Simulation summary

compound & symmetry & case & method & remark & result \\
\hline
Ba-Li-In compound Ba$_2$Li$_6$In & P$\bar{3}$m1, No. 164 & -3% uniaxial strain parallel to [0001] & HISS & doubtful: the k-mesh, or the interpolation on it, may be too coarse & mean density of states in a window of roughly ±0.2 eV centred on E$_F$ 0.527 states/eV per atom; elastic strain energy 0.736 meV per atom; longitudinal stress in uniaxial tension (+) or compression (−) -0.094 GPa \\
ordered HfSe$_{2.5}$S$_{0.5}$ & Pm, No. 6 & cell parameters taken from Ti$_2$Se$_5$S & rev-vdW-DF2 & - & mean density of states in a window of roughly ±0.2 eV centred on E$_F$ 0.183 states/eV per atom \\
ordered Cs$_{0.5}$Rb$_{1.5}$PbSb$_2$ & Amm2, No. 38 & cell parameters taken from CsRb$_3$Pt$_2$Sb$_4$ & r²SCAN & doubtful & mean density of states in a window of roughly ±0.2 eV centred on E$_F$ 0.738 states/eV per atom \\
SrCuMnGe2 & I-4m2 & +2% uniaxial strain along [001] & r²SCAN & - & mean density of states in a window of roughly ±0.2 eV centred on E$_F$ 0.252 states/eV per atom; near-E$_F$ spin polarization 35.64 %; largest local spin magnetic moment μ$_{spin}$ 3.930 μ_B; orbital magnetic moment of the most magnetic element 0.012 μ_B; elastic strain energy 2.443 meV per atom; longitudinal stress in uniaxial tension (+) or compression (−) 1.953 GPa \\